Simulation summary

compound & space group & case & method & remark & result & measured \\
\hline
BaCo₂Si₂ & I4/mmm & - & r²SCAN & - & lattice parameter a 3.900 Å; lattice parameter c 12.28 Å; calculated density 5.536 g/cm^3; mean nearest-neighbour distance 2.462 Å; separation of the closest pair of atoms 2.227 Å & - \\
Cd₂Zn₃S₃Se₂ & Cm & - & HSE06 & - & lattice parameter a 6.975 Å; lattice constant b 4.027 Å; lattice parameter c 16.81 Å & - \\
Zn₃SSe₂ & I-4m2 & (100) surface plane, film 7.8 angstroms in thickness & PBEsol & - & VBM depth below vacuum 5.75 eV & - \\
ordered Ta₀.₅Nb₀.₅Cr₂ & I-4m2 & - & PET-OMat-S (machine-learned potential) & - & volume 13.9 Å³ per atom & - \\
YV₄Fe₈ & I4/mmm & Ta_V center, on 1 of 8 sublattice sites & MS-PBEl & doubtful & density of electronic states g(E) within roughly 0.4 eV on either side of the Fermi level 0.860 states/eV per atom; spin polarization P close to the Fermi level -3.68 %; net magnetic moment of the simulation cell (spin only) 18.19 μB; largest on-site spin moment 1.885 μB & - \\
ordered Sn₀.₅Ge₀.₂₅Si₀.₂₅ & Pm & (010) surface plane, H-passivated thin film, t = 14.8 Å & r²SCAN & - & γ (relative to bulk and molecular H₂) 0.253 J m-2 & - \\
Rh₄Pt & I4/m & (100) surface plane, film 9.0 angstroms in thickness & r²SCAN+SOC & - & density of electronic states g(E) within roughly 0.2 eV on either side of the Fermi level 1.478 states/eV per atom & - \\
SrP₄ & P2₁/c & neutral V_P center (3-fold site), supercell of 30 atoms, under phosphorus-rich conditions & PBEsol & - & E_f 1.31 eV & - \\
Zr₃PbO₈ & I-42m & - & DD-r²SCANH & - & calculated largest eigenvalue gap in the neighborhood of the Fermi level 4.351 eV; calculated HOMO-LUMO gap 4.351 eV & - \\
CrSi (chromium monosilicide) & P4/nmm & (110) surface plane, film 10.6 angstroms in thickness & PBEsol & - & calculated E_gap 0.00 eV & bulk CrSi (P213): band gap 0 eV (metallic, no gap) \\
Cr2NbMoN4 & P3m1 & neutral N interstitial, 32-atom cell & r²SCAN+rVV10 & doubtful: the cells may be in different spin or electronic states, so their differences needn't come from the stated change & density of electronic states g(E) within roughly 0.4 eV on either side of the Fermi level 0.380 states/eV per atom; net magnetic moment of the simulation cell (spin only) 8.45 μB & - \\
ordered In₀.₅Al₀.₅S & Pnma & neutral V_Al center, supercell of 32 atoms & rVV10 & doubtful & net magnetic moment of the simulation cell (spin only) 0.330 μB; largest on-site spin moment 0.040 μB & - \\
TiRu₄Si₂Ge & Pmmm & - & MACE-MPA-0 (machine-learned potential) & - & bulk modulus B0 274 GPa & - \\
VW₃Co₄Ge₄ & Pm & - & HSE06 & - & formation energy from the elements 0.10 eV per atom & - \\
Cs₃RbPb₄Br₁₂ & Im-3m & - & PBEsol & - & orientationally averaged effective hole mass (harmonic average) 0.134 m0 & - \\
V₄AuAlC₂ & P-6m2 & (11-20) surface plane, film 4.3 angstroms in thickness & HSE06 & doubtful: it includes the strain energy of another functional's geometry & specific surface energy 2.51 J m-2 & - \\
Sc₃Pt₂Ag₃ & P-62m & (10-10) surface plane, film 6.3 angstroms in thickness & r²SCAN & - & work function φ 3.60 eV & - \\
Ca3Al2Si2 & Immm & (100) surface, 10.2 Å film & r²SCAN & - & specific surface energy 1.22 J m-2 & - \\
Ca6RuO8 & Fm-3m & Ir substituting for Ru, 1 in 4 & rVV10 & - & density of electronic states g(E) within roughly 0.4 eV on either side of the Fermi level 0.294 states/eV per atom; spin polarization P close to the Fermi level -64.16 %; net magnetic moment of the simulation cell (spin only) 7.167 μB; largest on-site spin moment 1.636 μB & - \\
Ta7NbC4 & P3m1 & neutral Ta vacancy (site 7 of 7), 48-atom cell, from the pure elements & r²SCAN+D3(BJ)-ATM & - & E_f 5.44 eV & - \\
NbWIrO₉ & P3 & neutral Oᵢ center, supercell of 36 atoms & HSE06 & - & density of electronic states g(E) within roughly 0.4 eV on either side of the Fermi level 0.146 states/eV per atom & - \\
In₃Al₂AsSb₄ & C2 & (100) surface plane, film 19.8 angstroms in thickness & HSE06 & - & mean nearest-neighbour distance 2.652 Å; film thickness measured between the outermost atomic centers 18.70 Å; separation of the closest pair of atoms 2.479 Å & - \\
Y6P2Sb3As & Cm & - & HSE06 & - & calculated E_gap 0.00 eV & - \\
Ca₃AgIn₂ & P4/mmm & (110) surface plane, film 7.8 angstroms in thickness & r²SCAN & doubtful & density of electronic states g(E) within roughly 0.2 eV on either side of the Fermi level 0.559 states/eV per atom & - \\
ScTiCu4Al2 & I41/amd & - & PBEsol & - & volume 13.8 Å³ per atom & - \\
ordered Ge₀.₁₂₅Si₀.₈₇₅ & R-3m & B_Si center (next to 6 Si), on 1 of 28 sublattice sites & PBEsol & - & density of electronic states g(E) within roughly 0.4 eV on either side of the Fermi level 0.473 states/eV per atom & - \\
MoCu₄Ni₃ & Pmm2 & - & r²SCAN+rVV10 & - & volume 11.6 Å³ per atom & - \\
Cd₇S₄Se₃ & R3m & neutral V_S center (site 3 of 4), supercell of 42 atoms & r²SCAN & - & calculated largest eigenvalue gap in the neighborhood of the Fermi level 1.241 eV; calculated HOMO-LUMO gap 1.241 eV & - \\
CaRuRhAs2 & I-4m2 & - & PET-OMAD-S (machine-learned potential) & doubtful: it relaxed to a cell whose proportions differ from the given one's by over 8% & bulk modulus B0 99 GPa & - \\
Mg₂Ga₂Al₃ & C2/m & - & PET-MAD-S 1.6 (machine-learned potential) & - & frequency of the lowest Γ-point optical mode (negative values denote imaginary frequencies) 105.8 1/cm & - \\
FeBiO₄ & Cmmm & - & LDA & - & density of electronic states g(E) within roughly 0.4 eV on either side of the Fermi level 0.348 states/eV per atom; spin polarization P close to the Fermi level -1.28 %; largest on-site spin moment 3.848 μB & - \\
NbMnAu2 & P4/mmm & - & BEEF-vdW & - & density of electronic states g(E) within roughly 0.4 eV on either side of the Fermi level 0.746 states/eV per atom; largest on-site spin moment 3.744 μB & - \\